{"compound": "unsupported (001) nanosheet comprising 6 cationic layers of m-Hf0.5Zr0.5O2 (P21/c)", "system": "Hf and Zr in alternate planes, 2×1 cell, bare, doped with 1 Ge for Hf per 53 Å² cell, dopants in the outermost cation layer at the face with the lower vacuum level before doping", "method": "LDA on r2SCAN+rVV10 geometries", "remark": "the same calculation in r2SCAN+rVV10 missed its lab check; includes a lasting rearrangement of the host", "segregation energy from the film's middle (negative if favorable) [eV per Ge]": -1.114}